Relaxed structures from a DFT study of atomic Ta adsorbed on Al-terminated Al3Ta(110) precovered with 8.6 F per nm²

They can include metastable forms and reference structures, such as a clean host or a free molecule. Learned potentials proposed many of the starting structures, and made any amorphous part.

A slab (Al66F12Ta19), relaxed in rev-vdW-DF2 with the first 48 atoms held:
97
Lattice="10.8783 0 0 -2.7196 12.8247 0 0 0 22.5" pbc="T T F"
Al 1.36 2.138 6
Al 4.079 2.138 6
Al 6.799 2.138 6
Al 9.518 2.138 6
Al -1.36 6.412 6
Al 1.36 6.412 6
Al 4.079 6.412 6
Al 6.799 6.412 6
Al -1.36 10.687 6
Al 1.36 10.687 6
Al 4.079 10.687 6
Al 6.799 10.687 6
Al 0 0 7.36
Ta 2.72 0 7.36
Al 5.439 0 7.36
Ta 8.159 0 7.36
Ta 0 4.275 7.36
Al 2.72 4.275 7.36
Ta 5.439 4.275 7.36
Al 8.159 4.275 7.36
Al 0 8.55 7.36
Ta 2.72 8.55 7.36
Al 5.439 8.55 7.36
Ta 8.159 8.55 7.36
Al 1.36 2.138 8.72
Al 4.079 2.138 8.72
Al 6.799 2.138 8.72
Al 9.518 2.138 8.72
Al -1.36 6.412 8.72
Al 1.36 6.412 8.72
Al 4.079 6.412 8.72
Al 6.799 6.412 8.72
Al -1.36 10.687 8.72
Al 1.36 10.687 8.72
Al 4.079 10.687 8.72
Al 6.799 10.687 8.72
Ta 0 0 10.079
Al 2.72 0 10.079
Ta 5.439 0 10.079
Al 8.159 0 10.079
Al 0 4.275 10.079
Ta 2.72 4.275 10.079
Al 5.439 4.275 10.079
Ta 8.159 4.275 10.079
Ta 0 8.55 10.079
Al 2.72 8.55 10.079
Ta 5.439 8.55 10.079
Al 8.159 8.55 10.079
Al 4.083 2.128 11.395
Al 6.807 2.119 11.431
Al 6.796 6.42 11.437
Al -1.364 10.709 11.449
Al 4.076 10.688 11.441
Al 6.788 10.673 11.424
Al 1.34 2.123 11.486
Al -1.354 6.419 11.458
Al 4.075 6.424 11.478
Al 1.354 10.704 11.458
Al 9.509 2.099 11.592
Al 1.37 6.46 11.57
Ta 5.448 4.27 12.702
Ta 8.162 8.578 12.725
Ta 5.413 12.739 12.693
Ta 2.72 0.028 12.762
Ta 0.037 4.285 12.804
Al 8.128 4.29 12.838
Ta 2.738 8.623 12.751
Al -0.04 8.655 12.816
Al 2.761 4.202 12.862
Al 5.463 8.602 12.903
Al 2.74 12.765 12.861
Al 8.118 12.8 12.869
Al 4.153 2.096 14.055
Al 6.879 2.093 14.131
Al 6.813 6.431 14.185
Al -1.197 6.452 14.184
Al 3.998 6.311 14.254
Al 1.389 10.725 14.273
Al 4.102 10.691 14.263
Al 6.816 10.73 14.254
Al -1.325 10.767 14.253
Al 1.445 1.879 14.37
Al 1.391 7.31 14.547
Al 9.7 2.929 14.787
Ta 0.999 4.722 15.217
F -0.186 1.503 15.299
F 5.477 1.832 15.349
F 8.214 6.165 15.371
F 5.428 6.713 15.398
F 8.13 2.417 15.493
F 0.023 10.347 15.49
F 5.468 10.374 15.501
F 8.194 11.001 15.497
F 2.744 11.069 15.501
F 3.049 5.336 15.563
F 1.882 2.871 15.893
F -0.628 3.956 16.254

A slab (Al66F12Ta19), relaxed in rev-vdW-DF2 with the first 48 atoms held:
97
Lattice="10.8783 0 0 -2.7196 12.8247 0 0 0 22.5" pbc="T T F"
Al 1.36 2.138 6
Al 4.079 2.138 6
Al 6.799 2.138 6
Al 9.518 2.138 6
Al -1.36 6.412 6
Al 1.36 6.412 6
Al 4.079 6.412 6
Al 6.799 6.412 6
Al -1.36 10.687 6
Al 1.36 10.687 6
Al 4.079 10.687 6
Al 6.799 10.687 6
Al 0 0 7.36
Ta 2.72 0 7.36
Al 5.439 0 7.36
Ta 8.159 0 7.36
Ta 0 4.275 7.36
Al 2.72 4.275 7.36
Ta 5.439 4.275 7.36
Al 8.159 4.275 7.36
Al 0 8.55 7.36
Ta 2.72 8.55 7.36
Al 5.439 8.55 7.36
Ta 8.159 8.55 7.36
Al 1.36 2.138 8.72
Al 4.079 2.138 8.72
Al 6.799 2.138 8.72
Al 9.518 2.138 8.72
Al -1.36 6.412 8.72
Al 1.36 6.412 8.72
Al 4.079 6.412 8.72
Al 6.799 6.412 8.72
Al -1.36 10.687 8.72
Al 1.36 10.687 8.72
Al 4.079 10.687 8.72
Al 6.799 10.687 8.72
Ta 0 0 10.079
Al 2.72 0 10.079
Ta 5.439 0 10.079
Al 8.159 0 10.079
Al 0 4.275 10.079
Ta 2.72 4.275 10.079
Al 5.439 4.275 10.079
Ta 8.159 4.275 10.079
Ta 0 8.55 10.079
Al 2.72 8.55 10.079
Ta 5.439 8.55 10.079
Al 8.159 8.55 10.079
Al 4.08 2.125 11.412
Al 6.814 2.094 11.438
Al 6.796 6.41 11.448
Al 1.329 10.711 11.443
Al 4.08 10.705 11.399
Al 6.793 10.656 11.425
Al 1.343 2.117 11.491
Al -1.36 6.415 11.48
Al 1.366 6.47 11.482
Al -1.366 10.692 11.453
Al 9.513 2.086 11.586
Al 4.083 6.449 11.607
Ta 2.707 0.021 12.749
Ta 5.476 4.221 12.725
Ta 8.158 8.568 12.73
Ta 2.709 8.709 12.669
Ta 5.409 12.713 12.696
Ta 0.051 4.261 12.78
Al 8.167 4.287 12.833
Al 8.118 12.762 12.847
Al 2.738 4.313 12.874
Al -0.015 8.599 12.921
Al 5.433 8.568 12.944
Al 2.73 12.716 12.869
Al 4.137 2.06 14.062
Al 6.829 2.128 14.134
Al -1.081 6.382 14.218
Al 6.834 6.436 14.198
Al 1.698 6.904 14.264
Al 4.084 10.648 14.291
Al -1.335 10.725 14.256
Al 1.372 10.704 14.265
Al 6.802 10.719 14.266
Al 1.433 1.782 14.384
Al 9.709 2.925 14.78
Al 4.393 5.285 14.849
F -0.266 1.427 15.234
Ta 1.137 4.526 15.225
F 8.286 6.134 15.339
F 5.46 1.736 15.357
F 8.12 2.393 15.453
F 0.014 10.364 15.5
F 5.466 10.361 15.525
F 2.725 11.025 15.517
F 8.182 11.002 15.494
F 5.537 6.486 15.614
F 1.823 2.621 15.989
F 3.245 4.859 16.124
F -0.6 3.901 16.25

A slab (Al66F12Ta19), relaxed in rev-vdW-DF2 with the first 48 atoms held:
97
Lattice="10.8783 0 0 -2.7196 12.8247 0 0 0 22.5" pbc="T T F"
Al 1.36 2.138 6
Al 4.079 2.138 6
Al 6.799 2.138 6
Al 9.518 2.138 6
Al -1.36 6.412 6
Al 1.36 6.412 6
Al 4.079 6.412 6
Al 6.799 6.412 6
Al -1.36 10.687 6
Al 1.36 10.687 6
Al 4.079 10.687 6
Al 6.799 10.687 6
Al 0 0 7.36
Ta 2.72 0 7.36
Al 5.439 0 7.36
Ta 8.159 0 7.36
Ta 0 4.275 7.36
Al 2.72 4.275 7.36
Ta 5.439 4.275 7.36
Al 8.159 4.275 7.36
Al 0 8.55 7.36
Ta 2.72 8.55 7.36
Al 5.439 8.55 7.36
Ta 8.159 8.55 7.36
Al 1.36 2.138 8.72
Al 4.079 2.138 8.72
Al 6.799 2.138 8.72
Al 9.518 2.138 8.72
Al -1.36 6.412 8.72
Al 1.36 6.412 8.72
Al 4.079 6.412 8.72
Al 6.799 6.412 8.72
Al -1.36 10.687 8.72
Al 1.36 10.687 8.72
Al 4.079 10.687 8.72
Al 6.799 10.687 8.72
Ta 0 0 10.079
Al 2.72 0 10.079
Ta 5.439 0 10.079
Al 8.159 0 10.079
Al 0 4.275 10.079
Ta 2.72 4.275 10.079
Al 5.439 4.275 10.079
Ta 8.159 4.275 10.079
Ta 0 8.55 10.079
Al 2.72 8.55 10.079
Ta 5.439 8.55 10.079
Al 8.159 8.55 10.079
Al 4.075 2.128 11.4
Al 6.798 2.117 11.437
Al 6.79 6.419 11.435
Al -1.369 10.722 11.421
Al 4.073 10.685 11.441
Al 6.789 10.684 11.419
Al 1.349 2.13 11.495
Al -1.356 6.42 11.453
Al 4.072 6.416 11.481
Al 1.364 10.716 11.482
Al 9.503 2.101 11.598
Al 1.371 6.446 11.593
Ta 5.448 4.252 12.697
Ta 8.163 8.583 12.717
Ta 5.405 12.736 12.69
Ta 2.711 0.021 12.816
Al 2.767 4.238 12.85
Ta 0.023 4.303 12.784
Al 8.118 4.295 12.841
Ta 2.734 8.614 12.759
Al -0.04 8.662 12.787
Al 10.824 -0.001 12.878
Al 5.465 8.631 12.886
Al 2.735 12.752 12.87
Al 4.169 2.106 14.075
Al 6.907 2.08 14.143
Al -1.369 10.766 14.119
Al -1.192 6.52 14.196
Al 3.913 6.498 14.208
Al 6.812 6.453 14.171
Al 4.089 10.713 14.253
Al 6.801 10.75 14.256
Al 1.435 1.996 14.352
Al 1.364 10.567 14.424
Al 9.712 3.029 14.814
Al 1.302 7.785 14.903
Ta 0.973 4.938 15.148
F -0.161 1.609 15.318
F 5.4 6.717 15.34
F 5.506 1.834 15.361
F 8.193 6.181 15.365
F 8.151 2.48 15.507
F 2.995 5.526 15.502
F 5.457 10.372 15.495
F 8.215 10.968 15.469
F 2.773 11.171 15.494
F 1.843 3.083 15.829
F 0.947 9.303 15.881
F -0.58 4.085 16.238

A slab (Al66F12Ta18), relaxed in rev-vdW-DF2 with the first 48 atoms held:
96
Lattice="10.8783 0 0 -2.7196 12.8247 0 0 0 22.5" pbc="T T F"
Al 1.36 2.138 6
Al 4.079 2.138 6
Al 6.799 2.138 6
Al 9.518 2.138 6
Al -1.36 6.412 6
Al 1.36 6.412 6
Al 4.079 6.412 6
Al 6.799 6.412 6
Al -1.36 10.687 6
Al 1.36 10.687 6
Al 4.079 10.687 6
Al 6.799 10.687 6
Al 0 0 7.36
Ta 2.72 0 7.36
Al 5.439 0 7.36
Ta 8.159 0 7.36
Ta 0 4.275 7.36
Al 2.72 4.275 7.36
Ta 5.439 4.275 7.36
Al 8.159 4.275 7.36
Al 0 8.55 7.36
Ta 2.72 8.55 7.36
Al 5.439 8.55 7.36
Ta 8.159 8.55 7.36
Al 1.36 2.138 8.72
Al 4.079 2.138 8.72
Al 6.799 2.138 8.72
Al 9.518 2.138 8.72
Al -1.36 6.412 8.72
Al 1.36 6.412 8.72
Al 4.079 6.412 8.72
Al 6.799 6.412 8.72
Al -1.36 10.687 8.72
Al 1.36 10.687 8.72
Al 4.079 10.687 8.72
Al 6.799 10.687 8.72
Ta 0 0 10.079
Al 2.72 0 10.079
Ta 5.439 0 10.079
Al 8.159 0 10.079
Al 0 4.275 10.079
Ta 2.72 4.275 10.079
Al 5.439 4.275 10.079
Ta 8.159 4.275 10.079
Ta 0 8.55 10.079
Al 2.72 8.55 10.079
Ta 5.439 8.55 10.079
Al 8.159 8.55 10.079
Al 6.807 2.124 11.446
Al -1.361 6.424 11.435
Al 1.368 6.42 11.431
Al 6.796 6.422 11.443
Al 4.071 10.673 11.449
Al 6.785 10.673 11.422
Al 4.081 2.144 11.455
Al 1.345 2.153 11.464
Al 4.085 6.418 11.451
Al -1.36 10.698 11.457
Al 1.346 10.686 11.457
Al 9.512 2.119 11.625
Ta 2.709 0.008 12.716
Ta 5.451 4.303 12.712
Ta 2.709 8.558 12.716
Ta 8.149 8.581 12.709
Ta 5.411 12.721 12.698
Ta 0.004 4.322 12.768
Al 2.738 4.309 12.886
Al 8.147 4.328 12.856
Al -0.006 8.548 12.95
Al 5.431 8.579 12.893
Al 2.71 12.79 12.9
Al 8.146 12.816 12.899
Al 6.902 2.177 14.127
Al -1.346 6.446 14.126
Al 1.352 6.435 14.125
Al 1.3 2.128 14.201
Al 4.098 2.131 14.184
Al 4.056 6.437 14.234
Al 6.787 6.458 14.209
Al -1.375 10.689 14.231
Al 1.354 10.697 14.231
Al 4.076 10.678 14.261
Al 6.791 10.708 14.266
Al 9.876 3.34 15.15
F 8.284 2.364 15.302
F 5.53 1.893 15.353
F 2.745 2.449 15.378
F 2.667 6.144 15.438
F 8.178 6.232 15.403
F 5.425 6.739 15.451
F 5.435 10.327 15.492
F -0.009 10.38 15.457
F 2.705 10.997 15.478
F 8.164 10.995 15.488
F 0.096 1.915 15.576
F 9.816 4.223 16.568
